{"formula": "InMo", "sg": "Pm-3m, cubic", "xc": "PET-MAD-S 1.6 (machine-learned potential)", "energy of mixing from Mo and In in the Im-3m structure [meV/atom]": 602.8}